With PBEsol, we obtain for Sc diffusion along the (10-12)[1-210] symmetric tilt grain boundary in hcp Ru (remark: the same calculation in r2SCAN missed its lab check) an activation energy Q for diffusion parallel to [1-210], incl. any defect formation of 3.88 eV, an activation energy Q for diffusion parallel to [10-1-1], incl. any defect formation of 4.71 eV, an activation energy in the easiest direction minus the bulk value of -1.19 eV and a ΔQ + E_seg for the direction of lowest activation energy, with ΔQ = Q_gb − Q_bulk of -2.07 eV.
Calculations on InP (space group F-43m) doped with 6.1×10²⁰ cm⁻³ Sc occupying 3.12% of the In sublattice (periodically arranged neutral impurities, cell dimensions from r2SCAN+rVV10 for the undoped crystal, no spin-orbit interaction) with LAK on r2SCAN geometries (remark: not checked against measurements) yield a number of free carriers each dopant contributes to the host bands of 0.00.
With rev-vdW-DF2//r2SCAN+rVV10, we obtain for the reaction O-H* + Zr(NMe2)4 → O-Zr(NMe2)3* + HNMe2 (first ligand exchange) on OH/H-terminated Si(100)-(2×1) (one of each per dimer, all OH on the same side of the dimer row) (A_cell = 1.18 nm²) (remark: not checked against measurements) a binding energy of the reactant to the surface (negative if bound) of -1.26 eV.
Calculations on an O atom (bonded to 3 In and 1 Ga; 3.28 Å from the defect) at an O vacancy (charge 0; the missing O was bonded to 2 In and 1 Ga; nearest metals In at 1.9 Å, In at 2.1 Å, Ga at 2.1 Å, In at 3.4 Å and In at 3.5 Å) in amorphous In-Ga-O with In:Ga = 3:1 with r2SCAN (remark: not checked against measurements; a learned potential made the glass; it may ionize in a larger cell; with the core hole its sign may differ) yield an O 1s XPS binding energy shift (initial-state approximation) referenced to the mean of all O sites in the defect-free film of 0.19 eV and an O 1s binding energy shift without final-state effects, relative to the same atom in the absence of the defect of 0.20 eV.
Calculations on Ir on the Si site (Ir_Si) in β-N4Si3 (charge -2, spin 1/2, about C1 symmetry, nucleus: Si with 4 N at 1.66 to 1.78 Å, 2.78 Å from the atom with the most spin) with PBEsol on HSE06 geometries (remark: the ground state is unsure; the isotropic part lacks core polarization) yield a ²⁹Si Fermi contact term of 3.40 MHz and an anisotropic ²⁹Si hyperfine constant b (A∥ = a + 2b) of -2.01 MHz.
Calculations on a substrate-free HfO2 film with a thickness of 10 cation layers, cut parallel to the (111) plane of the polar Pca21 crystal (polar along c, both faces bare) with r2SCAN+rVV10 (remark: not checked against measurements) yield an average bond length in cation layer 7 from the positive polar surface of 2.123 Å, an average bond length in cation layer 8 from the positive polar surface of 2.122 Å, an average bond length in cation layer 9 from the positive polar surface of 2.124 Å and an average bond length in cation layer 10 from the positive polar surface of 2.106 Å.
With r2SCAN, we obtain for interstitial Ir in a-C:H (36 at.% H) (charge state -1, E_F at midgap, averaged over the lowest-energy site of each cell) (remark: not checked against measurements; the glass is a bond-switching model; charge or spin leaves the guest in some cells) an E_sol vs. bulk Ir of 2.25 eV and an insertion energy relative to an isolated Ir atom of -4.85 eV.
With TASK on r2SCAN geometries, we obtain for C2/m β-Ga2O3 with 4.17% Se-for-Ga substitution (1.6×10²¹ dopants per cm³) (uncharged dopants in a regular array, each next to 4 oxygen atoms, r2SCAN lattice as before doping, mirror-only site symmetry, SOC ignored) (remark: not checked against measurements; another form is close in energy, and other methods may prefer it) a theoretical mean energy of the second-lowest minority-spin impurity band in the gap above the valence band edge of 3.34 eV, a theoretical lower band edge of the second-lowest minority-channel impurity band in the gap above E_V of 3.31 eV, a theoretical top of the second-lowest minority-spin impurity band in the gap above the valence band edge of 3.37 eV, a fractional occupancy of the second-lowest impurity band in the band gap, minority spin of 0.0 %, a fraction on Se of the second-lowest minority-spin impurity band in the band gap of 54 % and a contribution from atoms neighbouring the Se impurity to the second-lowest-lying minority-spin defect band in the gap of 34 %.
Calculations on the P interstitial (P_i) in NbSi2 (P6_222, No. 180) (most stable position, P coordination: 4 Si + 4 Nb) with r2SCAN yield a lowest of the three local vibrational mode energies of P (host atoms fixed) of 41 meV, an energy quantum of the second-highest of the three localised phosphorus vibrations with the host held fixed of 46 meV and a highest vibrational mode energy ħω of P (host atoms fixed) of 48 meV.
With HSE06 on r2SCAN geometries, we obtain for an O atom (bonded to 4 In; 3.59 Å from the defect) at an O vacancy (charge +2; the missing O was bonded to 3 In; nearest metals In at 2.1 Å, In at 2.1 Å, In at 2.7 Å, Zn at 3.0 Å and In at 3.8 Å) in amorphous In-Zn-O with In:Zn = 5:1 (remark: such values missed their lab check; a learned potential made the glass) a C_Q(¹⁷O) of -1.90 MHz.
Calculations on a shorted capacitor of polar (Pca21) ZrO2 (111) between Ru(0001) electrodes (6 cation planes thick, hcp Ru strained to fit the film, abrupt single-domain model, polarization counted from cubic fluorite, polarized from bottom to top, with one O vacancy just above cation plane 1 from the bottom (by its place in the cubic fluorite), on a site that is fourfold in the bulk, one per 46 Å², neutral cell) with PBEsol on r2SCAN+rVV10 geometries (remark: not checked against measurements; includes a local reversal of the film's polarization) yield a VFE (uncorrected, relative to O2 at 0 K) of 4.51 eV.
Calculations on HCOOH* → HCOO* + H* on Rh(100) with harmonic transition-state theory on RPBE//rev-vdW-DF2 yield a log10 of the forward rate constant in s⁻¹ at 200 °C of 9.8, a log10 of the forward rate constant in s⁻¹ at 300 °C of 10.4, a log10 of the forward rate constant in s⁻¹ at 400 °C of 10.8, a log10(k_rev/s⁻¹) at 300 °C, per site at unit coverages of 5.6 and a log10 of the reaction probability per incident gas molecule at 300 °C of -4.5.
With rev-vdW-DF2, we obtain for an ordered monolayer of the carboxylic acid C8H8O2 (R-COOH → RCOO* + ½ H2, R = benzyl) on clean Ir(111) single-crystal surface (molecular coverage 3.93 nm⁻², 2 per periodic cell) an average number of molecule–surface bonds of 2 per molecule and an average O–Ir bond length (molecule–surface) of 2.09 Å.
Calculations on an O atom (bonded to 3 In and 1 Zn; 3.29 Å from the defect) at an O vacancy with one H 3.8 Å away (charge -1; as H on metal; the missing O was bonded to 3 In and 1 Zn; the metals nearest to the vacant site are Zn at 1.8 Å, In at 1.8 Å, In at 2.2 Å, Zn at 2.9 Å and In at 3.2 Å) in amorphous In-Zn oxide (In:Zn = 2:1) with r2SCAN (remark: such values missed their lab check; a learned potential made the glass; it may ionize in a larger cell; metals trap two of the electrons, and in HSE06 such forms are almost never as stable as charge +1) yield a C_Q(¹⁷O) of -1.02 MHz and an asymmetry parameter of the nuclear quadrupole interaction of 0.71.
Calculations on a hydroxyl's O at an O vacancy holding two H (charge +2) in a-InGaZnO (In:Ga:Zn = 5:1:6) with r2SCAN (remark: such values missed their lab check; a learned potential made the glass; some sites include a lasting rearrangement of the glass) yield an unsigned ¹⁷O QCC (C_Q), avg. of 7 sites of 4.43 MHz, a lower end of the range of ¹⁷O C_Q magnitudes across 7 sites of 2.70 MHz, an unsigned ¹⁷O QCC (C_Q), max. over 7 sites of 6.27 MHz and a standard deviation (1σ) of the magnitude of the ¹⁷O quadrupolar coupling constant C_Q over 7 sites of 1.39 MHz.
Calculations on Au on Si's site in 3C-SiC (F-43m) (3C polytype, charge +2, spin 1/2, about C3v symmetry, nucleus: C with 4 Si at 1.87 to 1.89 Å, 2.93 Å from the atom with the most spin, mean of 3 alike) with HSE06 yield a ¹³C hyperfine tensor eigenvalue with the smallest absolute value of 6.68 MHz, an intermediate-magnitude principal value of the ¹³C hyperfine tensor of 6.81 MHz, a largest-magnitude principal value of the ¹³C hyperfine tensor of 19.2 MHz and a core spin-polarisation contribution to the ¹³C Fermi contact term of -4.40 MHz.